First-principles data

| Crystal | Space group | System | Theory | Largest lasting magnetic moment of any d shell in the paramagnetic regime [μB] | Highest instantaneous on-site magnetic moment of the d electrons [μB] |
|---|---|---|---|---|---|
| Heusler MnCo2Si | Fm-3m | Sb substituting for Si, 1 in 8 | PBEsol+DMFT | 3.364 | 3.550 |